r²SCAN+rVV10 run on YScO3(110) (Pnma) covered by MoO2(100) (P42/mnm) finished: shortest nearest-neighbour distance across the interface = 1.94 angstrom, interface dipole barrier = 1.80 eV
HSE06 run on Mo impurity on the Ti site at the interface between C54-phase TiSi2(111) and Si(001), 2D concentration of 1.12×10¹⁴ atoms per cm² (remark: an idealized interface; the same calculation in r2SCAN failed its lab check) finished: relative energy of the substitutional impurity on the Ti site in the third atomic layer of C54-TiSi2, referenced to the main interface site = 0.00 eV, ΔE(X_Ti, bulk C54-TiSi2), referenced to the main interface site = 0.07 eV
r²SCAN+rVV10 run on Zr(10-11) (P63/mmc) covered by AuZn(110) (Pm-3m) finished: work of separation = 3.24 J/m2, shortest nearest-neighbour distance across the interface = 2.80 angstrom, CPD = 1.10 eV
r2SCAN run on crystalline Hf–a-Al2O3 interface, with 4.5 O/nm² at the interface (remark: a learned potential made the glass; this method failed its lab check) finished: EWF = 3.532 eV
r²SCAN+rVV10 with HSE06 band edges run on BaTiO3(010) (Amm2)/TiCoSb(110) (F-43m) heterointerface finished: valence band discontinuity ΔEv (positive if higher in BaTiO3) = -3.16 eV, conduction band discontinuity ΔEc (positive if higher in BaTiO3) = -1.04 eV
r²SCAN+rVV10 run on SiO2(100) (P41212) covered by Ca3SnO(110) (Pm-3m) finished: shortest nearest-neighbour distance across the interface = 2.23 angstrom
HSE06 + spin-orbit coupling run on AlxGa1−xAs (x = 0.1875)/In0.125Al0.75Ga0.125As interface on a (001) Al0.1875Ga0.8125As substrate finished: conduction band discontinuity ΔEc (positive if higher in In0.125Al0.75Ga0.125As) = 0.086 eV, valence band discontinuity ΔEv (positive if higher in Al0.1875Ga0.8125As) = 0.254 eV, calculated band gap of Al0.1875Ga0.8125As = 1.532 eV, calculated band gap of In0.125Al0.75Ga0.125As = 1.872 eV
r²SCAN+rVV10 with HSE06 band edges run on HfS3/WSSe van der Waals heterostructure finished: conduction band discontinuity ΔEc (positive if higher in HfS3) = -1.265 eV
r²SCAN with HSE06 band edges run on ScNi/AlP(110) (remark: this method failed its lab check) finished: Schottky barrier to the conduction band = 0.45 eV, Schottky barrier to the valence band = 1.81 eV
r²SCAN+rVV10 run on RbIO3(11-20) (R3m) covered by Au(111) (Fm-3m) (remark: this method failed a lab check: work of separation) finished: work of separation = 0.48 J/m2
r2SCAN run on largely disordered Tl–a-Al2O3 interface, with 4.5 O/nm² at the interface (remark: a learned potential made the glass) finished: vacuum WF of the gate electrode with the dielectric removed = 4.066 eV
r²SCAN+rVV10 run on Imma MgB7(011) on C2/c Ta2O5(100) finished: work of separation = 1.61 J/m2, shortest nearest-neighbour distance across the interface = 1.47 angstrom, interface dipole barrier = 0.31 eV
HSE06 + spin-orbit coupling run on Hg0.375Zn0.625S0.3125Se0.6875/InP interface on a (110) InP substrate finished: valence band discontinuity ΔEv (positive if higher in Hg0.375Zn0.625S0.3125Se0.6875) = -0.183 eV, calculated band gap of Hg0.375Zn0.625S0.3125Se0.6875 = 1.156 eV, calculated band gap of InP = 1.384 eV
r²SCAN+rVV10 run on P63/mmc V2AlC(10-10) on Fm-3m SrS(100) finished: shortest nearest-neighbour distance across the interface = 2.45 angstrom, interface dipole barrier = 2.05 eV
r²SCAN+rVV10 run on MoO3(100) (Pnma) covered by BaPd(111) (Cmcm) (remark: this method failed a lab check: work of separation) finished: work of separation = 2.72 J/m2
r²SCAN+rVV10 run on AlAs(110) (F-43m) covered by Lu2O3(110) (Ia-3) finished: work of separation = 1.06 J/m2, shortest nearest-neighbour distance across the interface = 1.78 angstrom, interface dipole barrier = -2.14 eV
HSE06 run on Ge(001)/NiGe(001) heterointerface with As atoms occupying Ge sites, 2D concentration of 1.03×10¹⁴ atoms per cm² (remark: the Fermi level reaches a band edge; an idealized interface; the same calculation in r2SCAN failed its lab check) finished: Schottky barrier height for electrons, φBn = 0.64 eV, p-type Schottky barrier height = 0.10 eV
r²SCAN+rVV10 run on Ni(111) in contact with rock salt-structured SrO(110) (remark: this method failed a lab check: a work of adhesion's change between two substrates) finished: work of separation = 1.52 J/m2, work of adhesion (capped at twice the metal surface energy) = 1.52 J/m2, contact angle θ = 113 °
r²SCAN+rVV10 run on P63/mmc Ti2AlN(10-10) on P63/mmc Zr(10-10) finished: work of separation = 2.81 J/m2, shortest nearest-neighbour distance across the interface = 2.24 angstrom, CPD = 0.18 eV
HSE06 + spin-orbit coupling run on In0.375Al0.625As0.5625P0.4375/In0.25Al0.75P on GaAs(001) finished: conduction band discontinuity ΔEc (positive if higher in In0.25Al0.75P) = -0.255 eV, valence band discontinuity ΔEv (positive if higher in In0.375Al0.625As0.5625P0.4375) = 0.390 eV, calculated band gap of In0.375Al0.625As0.5625P0.4375 = 1.914 eV, calculated band gap of In0.25Al0.75P = 2.049 eV
r2SCAN run on YIn3/c-BN(110) finished: interfacial energy per unit area (γ_int) = 3.04 J/m2
r²SCAN+rVV10 run on ZrO2(001) (P42/nmc) covered by ScSe(100) (Fm-3m) finished: shortest nearest-neighbour distance across the interface = 1.99 angstrom, interface dipole barrier = -1.13 eV
r²SCAN+rVV10 run on TiN(001) on B-ended AlB2(10−14) (aluminium diboride structure) finished: interlayer distance at the interface = 1.51 angstrom
HSE06 + spin-orbit coupling run on AlxGa1−xN (x = 0.4375)/GaN interface on a (0001) Al0.4375Ga0.5625N substrate finished: conduction band discontinuity ΔEc (positive if higher in GaN) = -0.500 eV, calculated band gap of Al0.4375Ga0.5625N = 4.179 eV, calculated band gap of GaN = 3.282 eV
HSE06 run on N-doped TiSi(001)/Si(111) interface (N on Si site), 2D concentration of 1.95×10¹⁴ atoms per cm² (remark: another sort of site lies lower; the contact is strongly strained; a lone dopant may differ; an idealized interface; the same calculation in r2SCAN failed its lab check) finished: substitutional impurity energy in the bulk of the silicon, referenced to the principal interfacial site = 1.71 eV, E(Si site, 3rd atomic layer of Si) − E(main interface site) = 1.50 eV, ΔE vs. main interface site (Si site, TiSi atomic layer 1) = 0.00 eV, interfacial interstitial energy relative to the main interface site = -0.51 eV, energy difference ΔE (Si site in the bulk-like region of TiSi minus main interfacial site) = 1.23 eV
r²SCAN+rVV10 run on Pt(001) in contact with Pt-terminated delafossite-structured PtCoO2(0001) finished: work of separation = 5.22 J/m2, work of adhesion (capped at twice the metal surface energy) = 5.00 J/m2, contact angle θ = 0 °, interlayer distance at the interface = 2.27 angstrom
r2SCAN run on Nb/AlGaN2(0001) finished: interfacial energy per unit area (γ_int) = -0.48 J/m2
r2SCAN run on Au3Zn/ZnO(000-1) finished: interfacial energy per unit area (γ_int) = 1.06 J/m2
r²SCAN+rVV10 with HSE06 band edges run on P21/c Co2Al9(101) on R3m InSe(0001) (remark: this method failed a lab check: a barrier's change between two metals on one substrate) finished: Schottky barrier to the conduction band = 0.48 eV, Schottky barrier to the valence band = 0.64 eV
r²SCAN+rVV10 run on P63/mmc Zr(0001) on P-6m2 MoC(11-20) finished: work of separation = 4.73 J/m2, shortest nearest-neighbour distance across the interface = 2.12 angstrom, CPD = 0.03 eV
r²SCAN+rVV10 with HSE06 band edges run on Fm-3m CsH(111) on C2/c NdNbO4(22-1) (remark: 4f levels left out) finished: valence band discontinuity ΔEv (positive if higher in CsH) = 4.65 eV, conduction band discontinuity ΔEc (positive if higher in CsH) = 2.68 eV
r²SCAN with HSE06 band edges run on crystalline Ta3W–a-Al2O3 interface (remark: a learned potential made the glass; doubtful) finished: Schottky barrier to the valence band = 4.179 eV